Relaxed structures from a DFT study of these cases:
- C on O's site with added H near the interface of amorphous Al2O3 on amorphous InGaZn4O7
- C on O's site near the interface of amorphous Al2O3 on amorphous InGaZn4O7

They can include metastable forms and reference structures, such as a clean host or a free molecule. Learned potentials proposed many of the starting structures, and made any amorphous part.

A periodic cell (Al52CGa11In11O154Zn44, charge +3, net moment 1 μB), relaxed in r2SCAN:
273
Lattice="11 0 0 0 11 0 0 0 25.5228" pbc="T T T"
O 2.2 0.251 0.047
Al 3.625 1.292 0.02
O 0.336 6.08 0.003
Zn 0.527 1.22 0.1
O 5.492 3.753 0.156
Zn 3.55 4.202 0.153
O 8.627 7.769 0.245
Al 10.632 4.513 0.313
Ga 6.659 0.473 0.503
Zn 10.61 7.857 0.519
Zn 5.195 8.759 0.47
In 7.567 5.835 0.657
O 3.289 8.761 0.722
O 7.048 9.711 0.667
O 3.113 5.697 1.267
Zn 8.671 2.218 1.385
O 6.033 7.241 1.447
O 3.975 1.84 1.678
O 10.457 1.453 1.781
O 7.779 3.85 1.993
O 6.885 1.298 2.136
O 10.871 4.393 2.108
In 5.746 3.126 2.249
Zn 1.357 5.801 2.166
In 7.814 8.402 2.226
O 0.764 7.66 2.258
Zn 4.529 6.475 2.362
O 8.507 6.451 2.538
Zn 2.389 8.784 2.468
Zn 10.719 10.796 2.725
Ga 3.076 0.884 2.982
O 1.722 10.573 3.023
Zn 0.403 2.683 3.096
O 9.577 9.262 3.188
O 4.956 4.83 3.309
In 9.036 4.696 3.463
O 3.855 7.893 3.58
Zn 6.424 0.501 3.816
O 2.208 2.339 3.811
Zn 10.632 7.702 3.838
O 7.047 9.506 3.838
O 4.444 10.915 3.802
O 2.001 5.479 4.249
Zn 5.186 9.072 4.324
O 5.343 2.385 4.467
In 3.455 3.864 4.612
O 10.387 0.266 4.691
O 10.273 3.314 4.657
Zn 5.91 5.701 4.779
Ga 8.795 10.062 4.778
Zn 2.653 7.24 4.934
O 9.912 6.223 4.997
Zn 1.15 10.415 5.026
O 7.615 4.613 5.104
O 1.005 8.413 5.145
O 7.742 0.544 5.366
Zn 4.36 0.851 5.535
In 0.466 4.836 5.569
Zn 9.553 1.717 5.783
O 6.812 7.086 5.761
O 4.77 4.636 6.063
Ga 8.358 6.122 6.074
O 2.552 0.187 6.21
In 6.499 3.145 6.169
O 5.283 9.666 6.188
O 1.969 3.633 6.529
C 9.491 9.178 6.576
O 3.091 7.865 6.79
Zn 6.714 10.896 6.925
Zn 1.736 1.74 6.981
O 5.427 1.457 7.106
O 10.582 9.688 7.089
In 1.004 7.99 7.235
Zn 6.078 8.155 7.198
O 8.992 8.19 7.191
Zn 3.603 9.75 7.167
O 8.254 2.405 7.263
O 10.859 1.616 7.409
O 0.763 5.926 7.404
O 8.687 5.508 7.773
Zn 4.651 4.883 7.938
O 6.282 4.014 8.343
Ga 1.815 4.171 8.345
Zn 9.759 2.918 8.402
O 6.876 9.604 8.427
O 5.382 6.843 8.543
Zn 10.98 0.185 8.623
Zn 4.205 1.404 8.634
Zn 3.431 7.092 8.551
Zn 10.282 5.837 8.728
Zn 7.02 2.297 8.819
O 2.548 2.412 8.88
Zn 7.147 5.617 8.943
O 3.968 10.461 8.927
O 3.15 5.207 9.12
O 0.139 4.061 9.245
O 1.929 8.126 9.268
In 8.49 8.701 9.443
O 9.585 10.428 9.718
O 5.721 1.439 9.996
O 10.225 7.317 9.985
Zn 5.703 10.278 10.037
O 1.181 0.134 10.141
O 8.634 2.28 10.13
O 7.511 7.032 10.308
Zn 5.571 7.312 10.477
In 2.81 9.758 10.579
Ga 0.935 7.4 10.704
Ga 8.555 0.533 10.855
In 2.15 1.873 10.942
Zn 0.327 4.428 11.24
Zn 3.409 5.181 11.231
O 4.653 8.86 11.166
O 7.301 10.251 11.21
Ga 5.38 2.538 11.425
Ga 8.322 3.586 11.449
O 6.559 3.996 11.374
Zn 10.866 10.216 11.422
O 1.575 5.872 11.484
O 3.709 3.287 11.606
O 9.49 4.978 11.664
O 3.433 0.406 11.77
Zn 8.862 6.936 11.77
O 1.185 8.85 11.816
O 4.902 6.207 11.981
O 0.644 2.742 12.115
O 9.721 0.494 12.261
O 9.415 8.64 12.547
Zn 6.385 5.361 12.87
O 8.384 2.614 13.028
Zn 4.692 7.945 12.991
Zn 7.795 9.634 13.039
O 5.632 1.609 13.101
Ga 10.178 2.053 13.214
Al 4.087 0.579 13.38
Zn 0.08 8.532 13.546
O 8.011 6.249 13.604
Zn 9.72 5.353 13.777
O 2.979 7.595 13.896
Zn 4.237 3.351 14.027
O 6.358 8.361 14.063
O 3.176 1.731 14.239
Ga 6.989 2.38 14.223
Zn 1.551 2.734 14.153
O 2.636 4.498 14.236
O 0.272 6.666 14.238
O 4.224 10.024 14.279
O 0.223 1.278 14.432
O 10.472 3.745 14.377
O 6.111 4.077 14.351
Al 2.081 6.171 14.37
O 7.193 10.689 14.581
O 1.192 9.653 14.702
Al 2.827 9.021 14.939
Al 7.554 7.338 14.994
Al 5.772 9.793 15.254
Al 0.325 10.976 15.526
O 7.74 1.89 15.822
O 9.084 7.781 15.844
O 9.666 10.416 15.932
Al 8.086 0.182 16.01
O 4.246 5.667 16.027
Al 10.715 3.761 16.121
Al 5.843 4.788 16.09
O 1.76 6.055 16.143
Al 0.076 6.768 16.092
O 4.537 3.226 16.163
Al 2.946 4.343 16.232
O 6.714 6.397 16.186
O 1.453 3.232 16.268
O 5.313 0.155 16.55
O 10.064 5.402 16.576
O 3.15 8.544 16.57
O 6.402 8.906 16.678
O 0.901 0.471 17.029
O 7.356 4.172 16.984
Al 9.7 8.986 16.989
Al 4.806 1.767 17.136
O 0.316 8.252 17.063
O 9.807 2.855 17.253
Al 1.57 1.941 17.546
Al 3.455 6.408 17.489
Al 7.916 2.542 17.57
Al 8.54 5.338 17.576
O 7.709 0.007 17.749
Al 6.374 7.441 17.792
Al 1.917 8.687 17.834
O 3.251 1.517 17.955
O 3.035 4.666 17.994
Al 6.057 10.233 17.998
O 6.128 2.346 18.219
O 5.003 6.49 18.446
O 7.754 6.592 18.548
O 2.405 7.22 18.636
O 9.447 9.425 18.686
O 1.05 2.888 18.939
O 2.196 10.044 18.878
O 8.753 1.893 19.122
Al 10.17 3.054 19.134
O 9.141 4.558 19.112
O 5.903 8.781 19.062
O 5.082 0.131 19.34
Al 8.916 0.13 19.27
Al 3.316 0.343 19.293
Al 2.461 4.12 19.551
Al 5.713 3.083 19.751
O 3.911 3.063 20.149
O 6.429 4.68 20.08
O 1.095 5.275 20.07
Al 5.16 5.909 20.119
Al 9.966 8.489 20.084
Al 8.15 5.607 20.175
O 0.693 8.387 20.15
O 10.658 0.237 20.293
Al 1.965 6.945 20.339
Al 1.165 10.12 20.448
O 9.295 6.977 20.483
Al 4.99 8.625 20.584
O 7.737 10.764 20.573
O 3.535 5.556 20.668
O 2.433 0.409 20.829
Al 6.099 0.321 20.902
O 10.496 3.036 20.971
O 3.262 8.314 20.981
O 5.902 2.051 21.171
O 5.773 7.142 21.26
Al 0.506 4.394 21.455
Al 10.717 1.429 21.682
O 9.504 9.155 21.677
O 5.263 9.958 21.671
Al 4.27 2.588 21.884
O 8.34 5.523 22.038
O 2.111 3.757 22.06
O 1.784 6.613 22.164
Al 9.017 7.267 22.224
Al 8.4 10.463 22.249
O 0.978 9.972 22.382
O 9.209 1.116 22.526
Al 3.219 5.298 22.509
Al 2.344 0.277 22.61
Al 2.845 8.114 22.719
O 3.955 1.119 22.821
O 4.667 4.073 22.83
O 6.815 0.299 22.983
O 1.04 1.553 22.96
O 10.75 4.803 23.012
Al 5.948 7.233 23.149
O 7.634 7.876 23.082
Al 8.921 4.545 23.341
O 4.122 6.869 23.305
O 10.411 7.465 23.331
O 7.506 3.36 23.391
Al 10.608 9.276 23.419
Al 5.068 10.517 23.406
Al 7.865 1.647 23.538
O 3.248 9.815 23.512
Al 1.594 3.22 23.773
Al 0.783 6.341 23.759
O 8.961 9.941 23.919
Al 6.003 4.184 24.017
O 2.275 5.078 24.117
O 5.78 8.872 24.134
O 1.874 7.852 24.244
O 6.436 5.861 24.269
Al 7.747 8.858 24.614
O 2.961 2.669 24.76
O 5.058 0.348 25.108
O 0.339 3.089 25.083
O 9.024 4.707 25.114
Al 2.117 9.51 25.051
O 0.291 9.551 25.134
Zn 3.176 6.793 25.203
O 8.01 1.439 25.259

A periodic cell (Al52CGa11In11O154Zn44, net moment 2 μB), relaxed in r2SCAN:
273
Lattice="11 0 0 0 11 0 0 0 25.5228" pbc="T T T"
Al 3.601 1.343 0.002
Zn 3.541 4.41 0.042
Zn 0.543 1.353 0.134
O 8.529 7.723 0.147
O 5.501 3.913 0.152
Al 10.671 4.577 0.366
Zn 2.198 6.992 0.436
Zn 10.473 7.882 0.432
Zn 5.084 8.611 0.367
Ga 6.627 0.471 0.489
O 6.987 9.701 0.57
In 7.533 5.773 0.65
O 3.213 8.862 0.776
Zn 8.565 2.312 1.397
O 2.966 5.592 1.449
O 5.981 7.161 1.412
O 10.394 1.574 1.748
O 3.906 1.851 1.665
O 6.803 1.375 2.071
O 7.706 3.968 2.067
O 0.932 7.586 2.103
In 7.712 8.378 2.122
In 5.622 3.179 2.248
O 10.842 4.45 2.155
Zn 4.456 6.482 2.417
O 8.722 6.536 2.482
Zn 1.359 5.655 2.642
Zn 2.455 8.911 2.632
Zn 10.714 10.85 2.553
O 9.559 9.33 2.844
O 1.66 10.687 2.923
Ga 3.048 0.98 3.054
Zn 0.304 2.73 3.164
O 4.789 4.814 3.326
Zn 10.539 7.704 3.487
In 8.934 4.791 3.624
O 3.806 7.879 3.646
O 6.987 9.678 3.55
Zn 6.177 0.574 3.753
O 2.119 2.408 3.833
O 4.303 10.866 3.793
O 5.261 2.422 4.314
Zn 5.38 8.814 4.441
Ga 8.664 10.206 4.408
O 1.856 5.458 4.533
O 10.307 0.273 4.568
O 10.189 3.353 4.708
O 6.623 7.23 4.74
In 3.356 3.849 4.762
Zn 5.857 5.526 4.797
O 0.927 8.457 4.848
Zn 1.039 10.429 4.916
O 9.859 6.413 4.988
O 7.697 0.675 5.101
Zn 2.584 7.29 5.095
O 7.561 4.558 5.297
Ga 8.176 7.27 5.62
Zn 4.269 0.243 5.714
Zn 9.438 1.663 5.745
O 8.974 8.946 5.754
In 0.263 4.787 5.933
O 2.363 0.143 6.144
In 6.322 2.959 6.088
O 4.721 4.635 6.14
O 5.51 9.768 6.112
In 10.782 8.014 6.571
O 1.915 3.581 6.67
O 3.295 7.897 6.781
Zn 6.899 0.072 6.912
O 5.225 1.405 6.989
Zn 1.6 1.666 6.988
Zn 8.042 5.1 7.241
O 7.998 1.961 7.28
O 10.748 1.401 7.422
O 0.819 6.325 7.355
Zn 2.495 9.584 7.42
O 9.817 4.447 7.584
C 8.592 7.062 7.606
Zn 5.141 8.759 7.696
O 0.639 9.361 7.784
Zn 5.083 5.365 7.954
O 6.598 4.148 8.059
Zn 2.606 6.823 8.207
Zn 9.671 2.684 8.345
Ga 2.226 3.854 8.519
O 5.61 7.11 8.51
Zn 4.237 1.035 8.587
O 6.785 9.984 8.573
O 3.846 10.132 8.746
Zn 0.007 10.912 8.653
O 2.617 2.074 8.864
Zn 6.928 2.434 8.881
Zn 10.644 5.693 8.886
O 3.42 5.131 9.043
In 8.285 8.626 9.088
O 0.72 4.108 9.544
O 9.488 10.252 9.74
O 5.644 1.465 9.945
O 2.529 7.651 9.913
O 8.664 2.302 10.059
O 1.238 10.983 10.205
O 10.543 6.985 10.305
Zn 5.892 10.35 10.322
Zn 5.678 7.311 10.399
In 2.917 9.622 10.638
Ga 8.674 0.547 10.832
O 7.544 7.702 10.759
In 2.115 1.747 10.957
Zn 3.539 5.186 11.141
Ga 1.187 7.257 11.066
O 4.85 8.959 11.25
Ga 5.33 2.485 11.436
Ga 8.356 3.545 11.435
O 6.576 3.887 11.391
Zn 0.476 4.441 11.443
Zn 10.829 10.001 11.375
O 3.667 3.25 11.495
O 7.231 10.827 11.606
O 9.557 4.878 11.692
Zn 9.053 7.062 11.706
O 3.512 0.376 11.787
O 5.003 6.21 11.921
O 1.265 8.841 11.997
O 10.007 0.608 12.062
O 1.788 5.791 12.098
O 0.806 2.724 12.254
O 9.52 8.777 12.651
Zn 6.466 5.352 12.81
O 8.443 2.53 13.005
Zn 4.788 7.921 12.953
Zn 7.8 9.615 12.995
O 5.576 1.676 13.182
Ga 10.258 2.039 13.205
Al 4.098 0.53 13.422
O 8.06 6.275 13.562
Zn 9.73 5.36 13.718
Zn 0.125 8.637 13.677
O 3.071 7.555 13.877
Al 2.066 6.087 14.015
Zn 4.323 3.248 14.105
O 6.421 8.377 14.076
Ga 7.059 2.374 14.204
Zn 1.633 2.694 14.169
O 2.765 4.432 14.248
O 0.253 6.699 14.188
O 6.224 4.092 14.347
O 4.276 9.985 14.324
O 3.195 1.623 14.36
O 10.485 3.771 14.363
O 0.208 1.297 14.521
O 7.254 10.703 14.614
O 1.31 9.666 14.846
Al 7.62 7.336 14.95
Al 2.917 8.927 14.959
Al 5.845 9.798 15.244
Al 0.403 0.003 15.602
O 7.803 1.905 15.827
O 9.102 7.815 15.83
Al 8.164 0.198 16.012
O 4.355 5.706 16.011
O 1.83 6.032 15.96
Al 0.189 6.738 16.026
O 9.742 10.421 15.973
Al 10.753 3.782 16.09
Al 2.964 4.46 16.149
Al 5.913 4.804 16.06
O 4.616 3.255 16.16
O 6.827 6.405 16.191
O 1.49 3.273 16.253
O 5.343 0.174 16.555
O 10.126 5.431 16.573
O 3.223 8.42 16.606
O 6.408 8.921 16.687
O 7.403 4.189 16.995
Al 9.754 8.963 16.979
O 0.911 0.538 17.117
Al 4.848 1.792 17.117
O 0.364 8.21 17.056
O 9.855 2.889 17.246
Al 3.53 6.507 17.413
Al 1.625 2.017 17.537
Al 8.581 5.383 17.541
Al 7.962 2.567 17.556
O 7.75 0.011 17.746
Al 6.434 7.47 17.778
Al 1.948 8.663 17.838
O 3.293 1.547 17.942
O 3.065 4.739 17.93
Al 6.088 10.258 17.981
O 6.175 2.349 18.215
O 5.048 6.547 18.423
O 7.802 6.62 18.55
O 2.434 7.203 18.63
O 9.492 9.428 18.673
O 1.101 2.955 18.931
O 2.242 10.039 18.854
O 8.795 1.912 19.103
Al 10.21 3.084 19.105
O 9.181 4.587 19.094
O 5.964 8.822 19.06
Al 8.949 0.145 19.248
O 5.098 0.15 19.328
Al 3.336 0.361 19.265
Al 2.512 4.2 19.494
Al 5.743 3.1 19.732
O 3.943 3.103 20.1
O 6.463 4.695 20.052
O 1.127 5.31 20.066
Al 5.195 5.93 20.073
O 0.735 8.418 20.148
Al 10.008 8.506 20.072
Al 8.185 5.63 20.152
O 10.677 0.258 20.265
Al 2.022 6.97 20.337
Al 1.186 10.152 20.429
O 9.342 6.994 20.469
O 3.569 5.576 20.624
Al 5.031 8.642 20.56
O 7.759 10.799 20.556
O 2.443 0.432 20.803
Al 6.112 0.344 20.876
O 10.525 3.039 20.943
O 3.307 8.33 20.98
O 5.906 2.07 21.157
O 5.856 7.159 21.174
Al 0.559 4.377 21.421
Al 10.735 1.438 21.671
O 9.53 9.188 21.651
O 5.288 9.981 21.651
Al 4.247 2.624 21.846
O 2.179 3.768 22.028
O 8.373 5.544 22.023
O 1.828 6.644 22.142
Al 9.032 7.29 22.195
Al 8.403 10.473 22.231
O 0.942 10.075 22.378
O 9.226 1.125 22.521
Al 3.28 5.334 22.502
Al 2.337 0.321 22.603
O 3.953 1.144 22.776
O 4.705 4.083 22.797
Al 2.975 8.06 22.758
O 1.053 1.629 22.938
O 6.828 0.312 22.978
O 10.78 4.817 22.964
O 7.628 7.948 22.983
O 4.213 6.816 23.148
Al 5.974 7.214 23.068
Al 8.948 4.574 23.344
O 10.435 7.49 23.285
O 7.539 3.374 23.387
Al 10.609 9.306 23.387
Al 5.057 10.545 23.38
Al 7.883 1.655 23.539
O 3.256 9.827 23.477
Al 0.823 6.354 23.675
Al 1.641 3.283 23.764
O 8.957 9.942 23.902
Al 6.025 4.216 23.983
O 2.269 5.094 24.08
O 5.745 8.853 24.079
O 6.543 5.873 24.18
O 1.944 7.849 24.245
Al 7.688 8.877 24.551
O 3.027 2.752 24.735
Al 2.114 9.557 25.005
O 5.031 0.397 25.066
O 0.404 3.187 25.097
O 9.064 4.7 25.13
O 0.285 9.514 25.111
O 7.998 1.455 25.26
O 2.15 0.327 25.412
O 0.323 6.145 25.439

A periodic cell (Al52CGa11In11O154Zn44, charge -2), relaxed in r2SCAN:
273
Lattice="11 0 0 0 11 0 0 0 25.5228" pbc="T T T"
Zn 0.541 1.369 0.108
Zn 3.538 4.424 0.069
O 8.543 7.721 0.129
O 5.509 3.939 0.152
Al 10.662 4.595 0.363
Zn 5.078 8.608 0.366
Ga 6.618 0.454 0.492
Zn 2.163 7.022 0.487
Zn 10.462 7.91 0.573
O 6.984 9.688 0.556
In 7.496 5.735 0.659
O 3.208 8.887 0.783
Zn 8.572 2.269 1.416
O 5.941 7.162 1.382
O 2.966 5.607 1.458
O 3.916 1.849 1.646
O 10.405 1.544 1.699
O 6.788 1.347 2.068
O 7.715 3.897 2.07
O 10.862 4.445 2.129
In 7.716 8.336 2.122
O 0.941 7.6 2.158
In 5.641 3.172 2.283
O 8.569 6.443 2.4
Zn 4.459 6.477 2.451
Zn 10.749 10.816 2.507
Zn 1.343 5.651 2.671
Zn 2.524 8.923 2.681
O 9.604 9.275 2.749
O 1.683 10.676 2.912
Ga 3.057 0.99 3.055
Zn 0.31 2.712 3.134
O 4.851 4.83 3.35
O 6.998 9.67 3.51
In 8.911 4.793 3.649
Zn 10.612 7.781 3.663
O 3.845 7.877 3.689
Zn 6.176 0.554 3.76
O 2.139 2.431 3.788
O 4.304 10.864 3.777
O 5.238 2.417 4.327
Ga 8.681 10.21 4.352
O 10.331 0.284 4.474
O 1.919 5.45 4.521
Zn 5.461 8.766 4.493
O 10.195 3.298 4.643
In 3.391 3.841 4.791
Zn 5.926 5.554 4.842
O 9.924 6.318 4.859
O 6.721 7.247 4.872
Zn 1.011 10.416 4.942
O 7.726 0.695 5.037
O 0.965 8.451 5.001
Zn 2.606 7.265 5.157
O 7.573 4.514 5.308
O 9.097 8.961 5.603
Zn 4.281 0.269 5.697
Zn 9.451 1.674 5.681
Ga 8.269 7.314 5.826
In 0.275 4.769 5.881
O 2.373 0.148 6.129
In 6.351 2.978 6.105
O 5.546 9.811 6.11
O 4.755 4.656 6.162
O 1.952 3.531 6.621
O 3.396 7.909 6.798
In 10.795 7.945 6.774
Zn 6.921 0.091 6.917
O 5.202 1.442 6.981
Zn 1.588 1.651 7.013
O 7.968 1.85 7.298
O 1.014 6.198 7.348
O 10.741 1.276 7.375
O 9.886 4.242 7.427
Zn 8.144 5.164 7.41
Zn 2.562 9.591 7.384
C 8.959 6.992 7.666
Zn 5.17 8.769 7.693
O 0.777 9.286 7.915
Zn 5.139 5.36 7.984
O 6.656 4.135 8.075
Zn 2.688 6.827 8.232
Zn 9.675 2.586 8.301
Ga 2.166 3.925 8.466
Zn 4.203 1.084 8.571
O 5.593 7.122 8.563
O 6.761 9.973 8.579
Zn 10.987 10.828 8.648
Zn 10.497 5.77 8.716
O 3.863 10.175 8.764
O 2.591 2.131 8.878
Zn 6.925 2.411 8.88
In 8.186 8.486 8.981
O 3.459 5.086 9.066
O 0.671 4.152 9.499
O 9.459 10.17 9.73
O 5.613 1.473 9.941
O 8.665 2.261 10.047
O 2.62 7.63 9.961
O 1.218 0.003 10.216
Zn 5.883 10.347 10.308
O 10.618 6.873 10.384
Zn 5.657 7.346 10.439
In 2.901 9.653 10.621
Ga 8.666 0.485 10.789
O 7.512 7.809 10.844
In 2.083 1.783 10.941
Zn 3.548 5.176 11.12
Ga 1.245 7.243 11.073
O 4.825 8.997 11.293
Zn 10.806 9.963 11.337
Ga 5.317 2.464 11.441
Ga 8.346 3.5 11.414
O 6.568 3.861 11.406
Zn 0.421 4.511 11.359
O 3.673 3.256 11.6
Zn 9.082 7.087 11.622
O 7.197 10.87 11.614
O 9.5 4.86 11.705
O 3.475 0.409 11.795
O 4.999 6.203 11.944
O 9.992 0.583 12.039
O 1.267 8.844 11.994
O 1.81 5.776 12.127
O 0.766 2.774 12.226
O 9.51 8.763 12.67
Zn 6.491 5.355 12.791
Zn 7.749 9.559 12.914
O 8.441 2.526 13.017
Zn 4.761 7.915 12.952
O 5.556 1.667 13.204
Ga 10.251 2.022 13.157
Al 4.058 0.548 13.428
O 8.048 6.269 13.592
Zn 9.721 5.363 13.687
Zn 0.126 8.636 13.659
O 3.06 7.563 13.9
Zn 4.293 3.268 14.037
Al 2.06 6.091 14.006
Zn 1.599 2.736 14.136
O 6.391 8.367 14.084
Ga 7.044 2.371 14.194
O 0.262 6.704 14.218
O 6.208 4.089 14.34
O 2.749 4.446 14.277
O 4.252 10.006 14.335
O 3.156 1.647 14.367
O 10.497 3.797 14.369
O 0.191 1.315 14.504
O 7.249 10.68 14.607
O 1.295 9.678 14.845
Al 7.606 7.34 14.95
Al 2.902 8.944 14.963
Al 5.831 9.798 15.227
Al 0.395 0.024 15.584
O 7.783 1.9 15.825
O 9.059 7.839 15.856
Al 8.15 0.193 15.995
Al 5.904 4.801 16.042
O 4.357 5.711 16.02
O 1.851 6.052 16.006
Al 0.207 6.737 16.044
O 9.74 10.442 15.977
O 4.597 3.261 16.15
Al 10.743 3.799 16.09
Al 2.974 4.448 16.155
O 6.833 6.402 16.209
O 1.477 3.29 16.266
O 5.329 0.188 16.553
O 10.119 5.45 16.591
O 3.205 8.443 16.614
O 6.35 8.921 16.687
O 7.391 4.188 16.986
Al 9.748 8.981 16.973
O 0.911 0.548 17.102
Al 4.832 1.802 17.105
O 0.353 8.221 17.061
O 9.846 2.897 17.24
Al 3.491 6.512 17.397
Al 1.613 2.027 17.534
Al 7.954 2.573 17.543
Al 8.546 5.411 17.522
O 7.738 -0.001 17.737
Al 6.407 7.479 17.777
Al 1.934 8.68 17.844
O 3.281 1.558 17.947
O 3.066 4.735 17.941
Al 6.068 10.265 17.973
O 6.161 2.354 18.208
O 5.012 6.574 18.425
O 7.769 6.628 18.563
O 2.411 7.213 18.631
O 9.494 9.441 18.671
O 1.086 2.958 18.936
O 2.226 10.055 18.862
O 8.784 1.914 19.09
Al 10.193 3.097 19.098
O 9.154 4.594 19.08
O 5.963 8.836 19.066
Al 8.935 0.148 19.238
O 5.085 0.158 19.332
Al 3.324 0.375 19.274
Al 2.498 4.205 19.502
Al 5.724 3.103 19.723
O 6.438 4.698 20.042
O 3.926 3.1 20.105
O 1.112 5.321 20.065
Al 8.171 5.639 20.145
Al 5.176 5.938 20.063
Al 10.003 8.511 20.066
O 0.729 8.431 20.157
O 10.671 0.274 20.267
Al 2.012 6.979 20.341
Al 1.173 10.164 20.445
O 9.347 6.993 20.456
O 3.554 5.579 20.622
Al 5.024 8.646 20.556
O 7.753 10.81 20.55
O 2.435 0.435 20.818
Al 6.107 0.348 20.883
O 10.506 3.056 20.939
O 3.301 8.332 20.978
O 5.899 2.077 21.149
O 5.848 7.161 21.166
Al 0.538 4.397 21.425
O 9.512 9.192 21.633
O 5.279 9.983 21.646
Al 10.726 1.456 21.671
Al 4.247 2.625 21.847
O 2.16 3.786 22.022
O 8.359 5.555 22.009
O 1.822 6.655 22.145
Al 9.031 7.304 22.184
Al 8.403 10.479 22.226
O 0.924 10.088 22.394
O 9.217 1.136 22.517
Al 3.267 5.341 22.505
Al 2.325 0.33 22.624
O 3.946 1.15 22.776
O 4.694 4.087 22.789
Al 2.972 8.062 22.763
O 1.045 1.647 22.93
O 6.822 0.317 22.956
O 10.76 4.843 22.958
O 7.624 7.959 22.971
O 4.211 6.816 23.139
Al 5.972 7.221 23.063
Al 8.928 4.593 23.343
O 10.438 7.503 23.262
O 7.525 3.378 23.374
Al 10.608 9.305 23.422
Al 5.054 10.533 23.38
Al 7.871 1.66 23.539
O 3.252 9.824 23.466
Al 0.816 6.376 23.693
Al 1.643 3.305 23.766
O 8.957 9.95 23.895
Al 6.014 4.223 23.979
O 2.259 5.104 24.078
O 5.733 8.852 24.066
O 6.548 5.874 24.153
O 1.949 7.853 24.254
Al 7.7 8.869 24.557
O 3.037 2.774 24.727
O 5.029 0.396 25.049
Al 2.111 9.56 25.012
O 0.4 3.209 25.078
O 9.055 4.703 25.117
O 0.286 9.512 25.133
O 2.15 0.347 25.343
O 7.98 1.447 25.252
O 0.308 6.174 25.449
Al 3.606 1.355 25.51
